wurtzite GaN (P63mc), P on N's site next to P on N's site, charge +1, spin 1/2, about Cs symmetry, nucleus: Ga with 4 N at 1.93 to 1.95 Å, 5.04 Å from the atom with the most spin, mean of 2 alike | PBEsol on HSE06 geometries (remark: this charge is never the stable one) | quadrupole coupling eQVzz/h of ⁶⁹Ga: -5.22 MHz | net spin on the atom (in its Voronoi cell): 0.005 electrons